First-principles data

BAs (F-43m) with Te on 3.12% of the As sites (1.1×10²¹ cm⁻³), periodic array of neutral dopants, at the undoped r2SCAN lattice, no spin-orbit coupling | TASK on r2SCAN geometries (remark: not checked against measurements) | Fermi level above the conduction band edge 0.306 eV
CdTe (F-43m) with Cl on 1.56% of the Te sites (2.3×10²⁰ cm⁻³), periodic array of neutral dopants, at the undoped r2SCAN+rVV10 lattice, no spin-orbit coupling | TASK on r2SCAN geometries (remark: not checked against measurements) | Fermi level above the conduction band edge (undoped host with as many electrons in jellium) 0.665 eV